Simulation summary

formula & space group & functional & cell volume per atom [Å^3/atom] \\
\hline
Nb4CoSi & P4/mcc & r2SCAN & 15.9 \\